At the PBE0 level, kotoite-type magnesium orthoborate shows a static relative permittivity of 7.2. When it is measured, the static permittivity is 7.2 (ceramic, at 16 GHz).

According to PBE+D3, defect stannite HgIn₂Te₄ has a static relative permittivity of 17.0. As measured, it has a static permittivity of 11.06 (defect stannite, single crystal, in the basal plane, 300 K, infrared reflectivity).

According to r2SCAN, BaSm₂ZnO₅ (Pnma) has a static relative permittivity of 21.5. Measurements on BaSm2ZnO5 (Pnma) find a static permittivity of 19.5 (ceramic, at microwave frequency).

At the r2SCAN0 level, praseodymium aluminate (R3̄c) shows a static relative permittivity of 21.8. In experiments on it, the static permittivity is 25.

According to PBE, Zn2Te3O8 (C2/c) has a static relative permittivity of 19.2. When it is measured, the static permittivity is 16.2 (monoclinic, ceramic, microwave).

According to LDA, Pb5(PO4)3Cl (P63/m) has a static relative permittivity of 41.3. As measured, it has a static permittivity of 39 (pyromorphite).

At the LDA level, calcite CaCO3 (R-3c) shows a static relative permittivity of 9.0. Experiment gives it a static permittivity of 8 (calcite).

At the BLYP level, trirutile nickel tantalate shows a static relative permittivity of 36.1. As measured, it has a static permittivity of 25 (ceramic, at microwave frequencies).

At the RPBE level, sapphire (aluminium oxide) shows a static relative permittivity of 11.4. In the lab, it shows a static permittivity of 10 (α, ceramic).

At the r2SCAN level, Li2B4O7 (I41cd) shows a static relative permittivity of 6.2. Experimentally, it has a static permittivity of 9.5 (single crystal, for (110)-<001> SAW cut).

At the PBE0 level, α-lithium iodate shows a static relative permittivity of 7.3. Measurements on it find a static permittivity of 6.6 (for longitudinal-wave transducer element).

According to r2SCAN+D4, scheelite-type strontium molybdate has a static relative permittivity of 9.2. Experiment gives it a static permittivity of 9.49 (ceramic, microwave frequency).